Calculated properties

[r2SCAN+rVV10] otherwise H-covered 3C-SiC(001)-2×1, reaction SiH3Cl(g) → SiH3* + Cl* (dissociative adsorption) at the two atoms of one dimer (bare Si and bare Si), 1.52 nm² cell: Si-Si internuclear distance across the new bond in the optimized product structure = 2.37 angstrom, bond distance of the new Cl-Si bond in the product state = 2.07 angstrom
[r2SCAN+rVV10] Si(100)-(2×1), with one H on each dimer atom, reaction Si-H* + SiH3(NMe2) → Si-SiH3* + HNMe2 (ligand exchange on a hydrogen-ended surface), 1.18 nm² cell: length of the new Si-Si bond in the product = 2.33 Å